DFT results

Ba2GeS5 (space group Cm) was studied in r²SCAN and r²SCAN+rVV10 (remark: signs depend on the cell's orientation), where its ionic part of the EO coefficient r33 equals 3.99 pm/V, its ionic part of the EO coefficient r62 equals 1.87 pm/V, its ionic part of the EO coefficient r21 equals 1.03 pm/V, its ionic part of the EO coefficient r11 equals 2.18 pm/V, its ionic part of the EO coefficient r13 equals -1.36 pm/V and its ionic part of the EO coefficient r23 equals -0.59 pm/V. AgAuAl2O4 (space group P-6m2) was studied in r²SCAN (remark: signs depend on the cell's orientation), where its ionic part of the EO coefficient r22 equals 0.06 pm/V. Within r²SCAN, Ga2SnO4 (space group Ama2) (remark: signs depend on the cell's orientation) is found to have an ionic part of the EO coefficient r51 of 7.18 pm/V, an ionic part of the EO coefficient r42 of 2.48 pm/V, an ionic part of the EO coefficient r33 of 1.03 pm/V, an ionic part of the EO coefficient r13 of 1.69 pm/V and an ionic part of the EO coefficient r23 of 1.56 pm/V. Within r²SCAN, MgIn2GeN4 (space group I-42m) (remark: signs depend on the cell's orientation) is found to have an ionic part of the EO coefficient r63 of -1.28 pm/V and an ionic part of the EO coefficient r41 of -0.86 pm/V. Within r²SCAN, Ag2CdGeS4 (space group I-42m) (remark: signs depend on the cell's orientation) is found to have an ionic part of the EO coefficient r41 of 1.95 pm/V and an ionic part of the EO coefficient r63 of 1.22 pm/V. Within r²SCAN, Ca2ZnO3 (space group Cmc2_1) (remark: signs depend on the cell's orientation) is found to have an ionic part of the EO coefficient r33 of -1.32 pm/V, an ionic part of the EO coefficient r13 of -0.46 pm/V, an ionic part of the EO coefficient r51 of -0.12 pm/V, an ionic part of the EO coefficient r23 of -0.16 pm/V and an ionic part of the EO coefficient r42 of 0.01 pm/V. Ca2AgBiS4 (space group Fmm2) was studied in r²SCAN (remark: signs depend on the cell's orientation), where its ionic part of the EO coefficient r51 equals 47.6 pm/V, its ionic part of the EO coefficient r33 equals 39.3 pm/V, its ionic part of the EO coefficient r13 equals 28.1 pm/V, its ionic part of the EO coefficient r23 equals 3.30 pm/V and its ionic part of the EO coefficient r42 equals 1.19 pm/V. GeTe2 (space group I-42d) was studied in r²SCAN and r²SCAN+rVV10 (remark: signs depend on the cell's orientation), where its ionic part of the EO coefficient r41 equals -6.26 pm/V and its ionic part of the EO coefficient r63 equals -0.30 pm/V.